| Formula | Space group | Case | Functional | Remark | Result |
|---|---|---|---|---|---|
| α-quartz SiO₂ | #154 | O-site vacancy neighboring a B substitutional on Si, overall spin moment 1 μB when the defect charge is 0, 0 μB when it is -1 | HSE06 + one-dimensional multiphonon theory | the pair isn't bound at some charges; one vibration describes it poorly; near or past the s-wave limit, so it only shows fast capture; depends on where the coupling is taken; such values missed their lab check badly, and real capture can be far faster | direct multiphonon capture cross-section at 300 K (electron capture at charge 0) 1.7e-14 cm²; direct multiphonon capture cross-section at 150 K (electron capture at charge 0) 1.7e-14 cm²; direct multiphonon capture cross-section at 450 K (electron capture at charge 0) 2e-14 cm²; direct multiphonon capture coefficient at 300 K (electron capture at charge 0) 2.8e-07 cm³/s; activation energy of the capture cross-section near 300 K (electron capture at charge 0) 0.01 eV |
| Al(Me-amd)I2* → Al(Me-amd)I* + I* on the Al/Sc-terminated Al₃Sc(111) surface | - | Me-amd: N,N'-dimethylacetamidinate | harmonic transition-state theory on optB88-vdW//rev-vdW-DF2 | the same calculation in rev-vdW-DF2 missed its lab check on barriers; an adsorbate has partly split | log10 of the forward rate constant in s⁻¹ (200 °C) 11.6; log10 of the forward rate constant in s⁻¹ (300 °C) 11.7; log10 of the forward rate constant in s⁻¹ (400 °C) 11.8 |
| a free-standing (011) film of 7 cation layers cut from monoclinic (P21/c) Hf0.5Zr0.5O2 | - | Hf and Zr in alternate planes, bare | r2SCAN+rVV10 | the same calculation in HSE06 missed its lab check; the k-mesh can miss a band edge | ionisation energy (from the bulk band edge, face with the higher vacuum level) 6.73 eV; ionisation energy (from the bulk band edge, face with the lower vacuum level) 6.33 eV |
| iPrOH adsorbed on 4H-SiC(0001), with one OH on each top Si atom | - | molecularly adsorbed at 1.02 per nm² | rev-vdW-DF2//r2SCAN+rVV10 | not checked against measurements; an idealized termination | adsorption energy (negative if bound) -0.56 eV |
| O adatom on Mo(321) | - | - | rev-vdW-DF2 | - | net Bader charge on the adsorbate -1.09 e; work function change on adsorption (one adsorbate per 1.11 nm²) 0.09 eV; highest harmonic wavenumber of the adsorbate 491 cm-1 |
| low-density a-InGaZnO₄ containing one V_O, ρ = 5.53 g cm⁻³ | - | simulation cell of 168 atoms, sample ID 6 | r²SCAN | a learned potential made the glass; not checked against measurements | mean energy over all O sites, relative to the most stable form found (charge +2, each only locally relaxed) 1.81 eV; standard deviation of the energy over all O sites (charge +2, each only locally relaxed) 0.75 eV |
| Zr-substituted InGaZnO₄ (R3m, 11.1% of the In sublattice, 1.4×10²¹ cm⁻³) | - | Ga and Zn on separate crystal planes, periodically arranged neutral dopants, cell fixed to the undoped r2SCAN one, spin-orbit interaction omitted | LAK on r2SCAN geometries | not checked against measurements | Fermi level above the conduction band edge 1.249 eV |
| HfO₂(001) (monoclinic, hydroxylated, bridging OH at 7.6 nm⁻²) | - | surface O atom (bonded to 2 Hf, and to Mo of the adsorbate; 0.9 Å below the adsorbate-free surface's top heavy atom) beside the adsorbed product of the step O-H* + MoO2Cl2 → O-MoO2Cl* + HCl, at a coverage of 0.95/nm² | r2SCAN on r2SCAN+rVV10 geometries | the product may have lower forms | Bader charge of O (ground state) -1.29 e; Bader charge of O (with the core hole, counting its charge) -0.80 e |
| the fcc Rh(111) / 7 atomic planes of Ti-terminated rock-salt TiN(111) / fcc Rh(111) junction | - | listed from the bottom up, matched at 9:7:9 surface cells, strained by up to 1.2%, each crystal's close-packed rows turned from the last one's by 19° then 19°, the two leads twinned | r²SCAN | an idealized interface | interlayer spacing (between the lower Rh and the TiN) 2.14 Å; shortest Rh-N distance (between the lower Rh and the TiN) 3.36 Å; shortest Rh-Ti distance (between the lower Rh and the TiN) 2.32 Å |
| Mo₂N | #141 | free-standing wire, 0.59 nm across and running along [001],, 18 atoms/cell, cell formula Mo₁₂N₆ | RPBE on rescaled r2SCAN geometries | this method missed its lab check on elements' work functions; counted from a Fermi level inside its gap | work function 3.56 eV |
| rutile SnO2 | P42/mnm | Pd on Sn's site | DD-RSH-CAM | - | emission width at 300 K (electron capture at charge +1) 0.64 eV |
| β-Si₃N₄(0001) slab terminated by 6.0 NH₂ and 6.0 NH per square nanometer of surface | - | C atom (in C2H6In; bonded to 3 H and In; one of 2 alike) of the adsorbed product of the step N-H* + InMe3 → N-InMe2* + CH4, at a coverage of 0.67/nm² | r2SCAN on r2SCAN+rVV10 geometries | the product may have lower forms | Bader charge of C (ground state) -0.37 e; Bader charge of C (with the core hole, counting its charge) -1.18 e; adsorbate's gain of Bader electrons with the core hole (which overstates the charge transfer) 0.18; range of the initial-state C 1s shifts over the like atoms (highest less lowest) 0.10 eV |